Calculated properties

Calculations on B4CuEr2O10 (P2_1/c) with r2SCAN and HSE06 yield a static dielectric constant κ of 9.9.